First-principles data

DD-PBE0 on HSE06 geometries run on ZnGaInO4 [P2/m], nearest-neighbor Hf_In–O_i pair, Ga and Zn ordered in rows, charge 0, spin 1/2, on the In site with 6 O at a mean 2.19 Å, about Cs symmetry, nucleus: In with 6 O at 2.09 to 2.25 Å, 4.45 Å from the atom with the most spin, mean of 2 alike (remark: this charge is never the stable one) finished: indium-115 quadrupole coupling constant eQV_zz/h = 228 MHz, net spin within the atom's Voronoi cell = 0.002 electrons